Simulation summary

| formula | symmetry | system | functional | result |
|---|---|---|---|---|
| F<sub>14</sub>Fe<sub>5</sub> | C2, monoclinic | element: Fe | PBEsol+U+V (U and V by linear response) | highest PBEsol+U+V on-site magnetic moment 3.98 Bohr magnetons |
| Na2CuV2F14 | P21 | - | r2SCAN+U+rVV10 | enthalpy of formation -2.73 eV atom⁻¹ |